Simulation summary

| crystal | system | method | remark | isotropic component of the ⁹¹Zr hyperfine tensor [MHz] |
|---|---|---|---|---|
| m-O2Zr | lanthanum substitutional on zirconium, charge +1, spin 1, about C1 symmetry, nucleus: Zr with 7 O at 2.03 to 2.45 Å, 2.06 Å from the atom with the most spin | PBEsol on HSE06 geometries | a lower, rearranged state exists; the isotropic part is numerically unsure by about 3 MHz; the isotropic part lacks core polarization | 4.54 |